DFT results

Crystal	Case	Functional	Remark	Average energy of the spin-minority Mn d-derived level within the conduction band, referenced to the valence-band maximum [eV]	E_min − E_VBM of the minority-spin Mn d level in the conduction band [eV]	Upper edge of the minority-spin Mn d resonance in the conduction band relative to the VBM [eV]	Occupancy of the minority-spin Mn d level in the conduction band [%]	Mn character of the minority-spin Mn d resonance in the conduction band [%]
Si (Fd-3m) with Mn on 1.56% of the Si sites (7.7×10²⁰ cm⁻³)	periodic array of neutral dopants, at the undoped r2SCAN lattice, site symmetry -43m, no spin-orbit coupling	TASK on r²SCAN geometries	not checked against measurements; its carriers are neither clearly free nor bound; the valence band edge is ill-defined	2.13	1.54	2.76	0.0	45